crystal & case & theory & distance from the Cl atom to its nearest neighbour, Zn (charge +1) [Å] & displacement of the Cl atom from the lattice site (charge +1) [Å] \\
\hline
cubic zinc selenide & substitutional Cl impurity at the Se site (Cl$_{\mathrm{Se}}$) & DD-RSH-CAM & 2.55 & 0.03 \\